aminated m-HfO2(001) with 3.8 bridging NH2/nm² and 3.8 bridging OH/nm², reaction N-H* + Ru(tmm)(CO)3 → N-Ru(CO)3(tmm·H)* (Ru(tmm)(CO)3 = tricarbonyl(trimethylenemethane)ruthenium), 1.06 nm² supercell; optB88-vdW//r2SCAN+rVV10 (remark: r2SCAN+rVV10 missed its lab check on barriers; the slab has a lower form); TS energy relative to separated reactants 0.89 eV
TiN(100) (clean surface), reaction Si2Cl6 → Si(SiCl3)Cl2* + Cl* at a full inhibitor layer of butanethiol (bound by BuSH → C4H9S* + ½ H2; 5.6 per nm²), less one molecule per cell,, 1.78 nm² supercell; r2SCAN+rVV10 (remark: not checked against measurements; from a constrained structure, not a true saddle; the inhibitors move aside, over an unknown barrier; the reference layer relaxed to a lower form; the top may be a constrained point on the way into the layer); TS energy relative to separated reactants 0.94 eV; shift of the transition-state energy by the inhibitor, inhibited less uninhibited surface, each at its best site 3.88 eV
hydroxylated SiO2(101) in the α-cristobalite phase with 4.9 single (Q³) silanol sites per nm², reaction Mo(PhEt)2 → Mo(PhEt)* + PhEt (Mo(PhEt)2 = bis(ethylbenzene)molybdenum), 1.63 nm² supercell; rev-vdW-DF2//r2SCAN+rVV10 (remark: r2SCAN+rVV10 missed its lab check on barriers; a lower path may exist; the products lie above the transition state); activation barrier relative to the adsorbed state 2.43 eV; TS energy relative to separated reactants 1.56 eV
clean Ru(0001), bis(acetylacetonato)dicarbonylruthenium adsorbed on a full inhibitor layer of butanethiol (bound by BuSH → C4H9S* + ½ H2; 5.7 per nm²), 1.57 nm² supercell; r2SCAN+rVV10; d_min(C_molecule–H_inhibitor) 2.74 Å; height of the precursor's Ru relative to the undisturbed layer's topmost non-H atom 3.4 Å; net Bader charge of the adsorbed molecule -0.01 e